Calculated properties

Mg2Ga2S5 (space group No. 164), sheet, 2-layer by TASK -> electron effective mass 0.24 m_0
Cu3InTiSe4 (space group P-43m) by DFT-HSE06 -> electron effective mass 1.66 m_0
K3ScH6 (space group No. 12) by DFT-HSE06 -> electron effective mass 0.74 m_0
B3PAsSb (space group No. 8) by GLLB-SC -> electron effective mass 0.30 m_0
MgCd2Te2Se (space group No. 1) by DFT-r2SCAN -> electron effective mass 0.14 m_0
Hf2SnSSe5 (space group No. 8) by HISS -> electron effective mass 0.43 m_0
Mg2CdS2Se (space group No. 36) by DFT-PBEsol -> electron effective mass 0.21 m_0
RbKCa2Sb2 (space group No. 99) by DFT-HSE06 (remark: doubtful) -> electron effective mass 0.24 m_0
HfFe4Ge6 (space group No. 121) by DFT-r2SCAN -> electron effective mass 0.98 m_0
Sr2TiO3F2 (space group No. 129) by r2SCAN+D3(BJ) -> electron effective mass 0.89 m_0
Rb2CuAuI4Br2 (space group No. 69) by DFT-r2SCAN -> electron effective mass 0.31 m_0
Pb2Bi2AsPO10 (space group P1) by r2SCAN+rVV10 -> electron effective mass 0.61 m_0
Al3B5N5P3 (space group Cm), sheet, 1 layer by rVV10 -> electron effective mass 0.69 m_0
Hg2SiTe4 (space group No. 121) by DFT-HSE06 -> electron effective mass 0.13 m_0
Cd3Zn5O8 (space group No. 6) by mBJ -> electron effective mass 0.31 m_0
Hf3SnS8 (space group No. 10), sheet, 1 layer thick by HLE16 -> electron effective mass 0.43 m_0
Zn3CdSSe2Te (space group Ima2) by DFT-PBEsol -> electron effective mass 0.09 m_0
Ag3LaGa2O6 (space group C2/m) by M11-L -> electron effective mass 0.40 m_0
ZrTi2Sn2S10 (space group No. 12), sheet, 1 layer thick by DFT (LDA) -> electron effective mass 0.64 m_0
sodium yttrium chloride (Na3YCl6) (space group No. 148) by DFT-HSE06 (remark: doubtful) -> electron effective mass 2.59 m_0
Cs2SnHg2Te4 (space group No. 12) by DFT-r2SCAN (remark: doubtful) -> electron effective mass 0.51 m_0
Mg2AlGa3O8 (space group No. 166) by DFT (LDA) -> electron effective mass 0.31 m_0
Cd4TeS2Se (space group No. 8) by LAK -> electron effective mass 0.14 m_0
Ba5Bi2O2 (space group No. 12) by N12 -> electron effective mass 0.14 m_0
trilithium niobate (Li3NbO4) (space group No. 31) by DFT-r2SCAN -> electron effective mass 4.07 m_0
Tl2SeBr6 (space group I4/m) by r2SCAN+rVV10 -> electron effective mass 0.51 m_0
MnS2O6F2 (space group P-3), sheet, 1 layer by HISS -> electron effective mass 0.64 m_0
AgAuAl2O4 (space group No. 187) by DFT-PBEsol -> electron effective mass 0.54 m_0
K5NaP2 (space group No. 156) by DFT-PBEsol (remark: doubtful: the gap is so narrow that the bands may be inverted) -> electron effective mass 0.10 m_0
PbGeTeO6 (space group No. 149) by N12 -> electron effective mass 0.44 m_0
Hf3ZrTi2S4Se8 (space group No. 1) by HSE06+D3(BJ) (remark: doubtful: the cell may not be fully relaxed) -> electron effective mass 0.55 m_0
ZrHf2Se6 (space group No. 162) by rMS-RPBEl -> electron effective mass 0.47 m_0